At the r2SCAN+rVV10 level, the reaction O-[C3H7Cl2Si]* + MoO2Cl2 → O-MoOCl2(O[C3H7Cl2Si])* at a full inhibitor layer of trichloro(propyl)silane (bound by Si(nPr)Cl3 + H* → SiC3H7Cl2* + HCl; 2.7 per nm²) on amorphous Al2O3 with 7.2 OH per nm² (1.11 nm² cell) (remark: not checked against measurements; one patch of a glass that a learned potential made; the slab has a lower form) shows a reaction energy (from the separated reactants to the adsorbed products) of -1.00 eV.

At the DFT-r2SCAN level, an In atom (bonded to 5 O and 1 H; to 6 O without the defect; 2.05 Å from the defect) at an O vacancy holding one H (charge +1; as H on metal; the missing O was bonded to 3 In; nearest metals In at 2.0 Å, In at 2.2 Å, In at 2.2 Å, Ga at 3.0 Å and Zn at 3.1 Å) in amorphous In-Ga-Zn-O (In:Ga:Zn = 4:2:3) (remark: such values missed their lab check, which had only other elements; a learned potential made the glass) shows a quadrupole coupling C_Q of ¹¹⁵In of -288 MHz and a field-gradient asymmetry η of 0.34.

At the ωB97M-V//ωB97X-D3(BJ) level, gaseous Ir(OMe) (name: methoxoiridium) (remark: not a one-electron transition, so may not be a spectrum's first strong band) shows a change in the cation's energy on relaxing from the neutral's geometry of -0.06 eV.

According to DFT-r2SCAN, oxygen vacancy near the a-Al$_2$O$_3$/a-InGaZn$_4$O$_7$ interface (3.7 Å from interface 1 in a-InGaZn$_4$O$_7$, coordinated by 1 In and 3 Zn, E$_F$ at the a-InGaZn$_4$O$_7$ VBM, chemical potential referenced to O$_2$ molecules) (remark: one site in one model; not converged with the cell's size; a lower structure may be missing; not checked against measurements) has a formation energy (charge +2) of 1.13 eV.

According to ωB97M(2)//PBE0-D3(BJ), the gas-phase reaction Mo(NMe2)5 → MoH(NMe2)4 + MeN=CH2 (remark: not checked against measurements; the saddle lies below the separated products) has an activation enthalpy at 298 K (one step) of 126.6 kJ/mol.

At the CCSD(T)//ωB97X-D3(BJ) level, the gas-phase reaction HCl + cyclo[OSiH2OSiH2] → HOSiH2OSiH2Cl (second reactant: a molecular model of a siloxane ring of two Si; surface modeled: silica) (remark: not checked against measurements; part of the path wasn't followed, so the barrier may be higher) shows an activation enthalpy at 298 K (from separated reactants, singlet path) of 44.7 kJ/mol.

At the optB88-vdW//rev-vdW-DF2 level, the reaction SiHI* → SiI* + H* on Si-terminated tetragonal WSi2(112) (remark: not checked against measurements) shows a reaction energy (each species adsorbed separately) of -0.19 eV.

At the RPBE//r2SCAN+rVV10 level, the removal of one surface atom as SiF(g) on partially F-substituted Si(111):Cl (one Cl per top Si atom, 0.9 Cl nm⁻² exchanged for F) (surface unit cell of 1.15 nm²) (remark: not checked against measurements; an upper bound) shows a removal energy (at the easiest site found, with any ligands taken from the surface) of 5.04 eV.

According to ωB97M-V/SMD//B3LYP-D4, the second transition state in the aqueous cleavage of the Si-C bond of Si(CH2SiH3)(OH)2-CH2SiH3 (a cluster model of SiC or SiCO) by HF2⁻ (3 further explicit waters, etchant at 1 mol/L, associative path; at this point: Si-C breaks and 3 H transfers) has a Si-C Wiberg bond order (bond to the leaving group) of 0.15, an intrinsic atomic orbital charge on the central Si of 1.84 e and an intrinsic atomic orbital charge on the leaving C of -1.22 e.

At the PBE0-D3(BJ)//ωB97X-D3(BJ) level, gaseous NClBr⁻ (triplet, in loosely held pieces, anion of: bromochloronitrogen) shows an electronic energy of the singlet relative to the triplet of 0.44 eV.

At the DFT-HSE06 level, C$_\text{i}$ in monoclinic hafnium(IV) oxide (net spin moment: 0 μB for charge +4, 1 μB for charge +3, metastable defect configuration for charge +4) (remark: one charge is never the lowest (negative U); such values missed their lab check) shows a relaxation energy (charge +4, from the geometry of charge +3) of 2.23 eV, a Huang Rhys factor (charge +4, from the geometry of charge +3) of 54, an effective phonon energy (charge +4, along the +4/+3 configuration coordinate) of 39 meV, a relaxation energy (charge +3, from the geometry of charge +4) of 2.02 eV, a Huang Rhys factor (charge +3, from the geometry of charge +4) of 41 and an effective phonon energy (charge +3, along the +4/+3 configuration coordinate) of 46 meV.

At the r2SCAN+rVV10 level, layered La-doped Pca2₁ ZrO$_2$, La on 6.25% of cation sites filling adjacent cation planes ⊥ b in turn, with compensating vacancies on 1.56% of O sites (homogeneous switching, Pca2_1 → Pbcm → Pca2_1 with O crossing the cation planes, stress-free Zr$_{30}$La$_2$O$_{63}$ cell) (remark: this method missed its lab check; real films switch at far lower fields) shows an intrinsic coercive field from the path's steepest slope (forward) of 15.3 MV/cm and an intrinsic coercive field from the path's steepest slope (backward) of 15.3 MV/cm.

According to DFT-r2SCAN, NiAs-type AuSn (remark: not checked against measurements) has a squared Drude plasma energy (along a) of 58.7 eV² and a squared Drude plasma energy (along c) of 49.0 eV².

At the ωB97M-V//ωB97X-D3(BJ) level, the gas-phase dissociation CoCp(CO)(N2)⁻ → Co(CO)(N2) + Cp⁻ (remark: not checked against measurements; the double hybrid and the other functionals disagree; spin-contaminated; the ion is at best metastable) shows a dissociation energy at 0 K of 1.80 eV.

At the a mean-field microkinetic model on r2SCAN+rVV10//rev-vdW-DF2 (worse than guessing on published processes) level, thermally driven Mo ALD on the Mo(321) substrate with dicarbonyl(cyclopentadienyl)nitrosylmolybdenum dosed first, O$_2$ second and H$_2$ third (doses: 10 Pa for 2 s then 100 Pa for 10 s then 100 Pa for 10 s, with 5 s purges) (remark: this model missed its lab check; every site acts as a step edge in the model; the model has no sink for the precursor's carbon, so any that stays limits growth; saturation is unsure, as dense layers rebuild the surface; no growth of Mo, with solid MoO2 favoured; that may be false, as this functional puts deposition too far uphill) shows a net Mo growth per cycle (100 °C) of 0.00 atoms/nm².

At the DD-PBE0 level, the O-site F dopant in a-In$_2$O$_3$ (O site with original O–In bond lengths of 2.09, 2.14, 2.21 and 2.27 Å, E$_F$ at the CBM, referenced to ½F$_2$ and ½O$_2$) (remark: a learned potential made the glass; not checked against measurements; one site in one model) shows a formation energy (charge +1) of -1.28 eV.

At the r2SCAN + transition-state theory with r2SCAN vibrations level, CoSi2 (Fm-3m) (0.2 at.% excess Si) (remark: this method missed its lab check on diffusion in compounds; a lower path may exist) shows a Arrhenius activation energy at 300 °C of the net-transport (not tracer) diffusivity of Co of 2.76 eV and an activation volume of the net-transport (not tracer) diffusivity of Co of 0.53 atomic volumes.

At the ωB97M-V//ωB97X-D3(BJ) level, the gas-phase dissociative ionization e⁻ + Ga(GeH3)Cl2 → GaCl2⁺ + GeH3 + 2 e⁻ (remark: not checked against measurements) shows a thermochemical threshold energy at 0 K of 10.91 eV.

According to rev-vdW-DF2, solid SiBr4 (molecular crystal, space group P21/c, 4 formula units per primitive cell) has a mean Si-Br bond length of 2.215 Å, a shortest intermolecular Br-Br contact of 3.86 Å and a shortest intermolecular Br-Si contact of 4.23 Å.

At the DFT-r2SCAN level, Te-doped m-ZrO$_2$ (P21/c), 12.5 cat% Te (σ = 0, single SQS configuration, Zr$_{28}$Te$_4$O$_{64}$) (remark: not checked against measurements) shows a shortest edge of the pseudocubic cell of 5.196 Å, a middle edge of the pseudocubic cell of 5.226 Å and a longest edge of the pseudocubic cell of 5.398 Å.

According to HSE06 ΔSCF on r2SCAN+rVV10 geometries, a C atom (in C5H13O2Si; bonded to 2 H, C and Si) of the adsorbed product of the step O-H* + Si(nPr)(OMe)3 → O-Si(nPr)(OMe)2* + MeOH on α-cristobalite SiO2(101) with 4.9 single silanols per nm² (coverage 0.61 per nm²) (remark: not checked against measurements; the product may have lower forms) has a core-level C 1s binding-energy shift (relative to C bonded to 2 H, C and Si in gaseous Si(nPr)(OMe)3) of 0.44 eV.

According to r2SCAN+rVV10, the reaction HI(g) → I(surface) + 1/2 H2(g) on RuAl(110) + 1.0 I/nm² (adsorbed on the bare surface) (surface unit cell of 1.00 nm²) (remark: this method missed its lab check; its electronic state is in doubt; r2SCAN+rVV10's magnetism here may be an artefact) has a mean reaction energy (from zero up to this coverage) of -2.27 eV.

According to LAK on r2SCAN geometries, an In atom (bonded to 5 O; 3.41 Å from the defect) at an O vacancy holding two H (charge 0; as two H on metals; the missing O was bonded to 3 Ga; nearest metals Ga at 1.6 Å, Ga at 2.1 Å, Ga at 2.8 Å, Ga at 2.9 Å and Zn at 3.3 Å) in amorphous InGaZnO$_4$ cooled from the melt at 3 K/ps (remark: such values missed their lab check, which had only other elements; a learned potential made the glass; includes a lasting rearrangement of the glass) has a quadrupole coupling C_Q of ¹¹⁵In of -236 MHz.

According to PBE0-D3(BJ)//ωB97X-D3(BJ), the gas-phase dissociative electron attachment e⁻ + Ru(OMe) → Ru + OCH3⁻ (remark: not checked against measurements; an atom's spin-orbit lowering may be too small) has a thermochemical threshold energy at 0 K of 1.26 eV.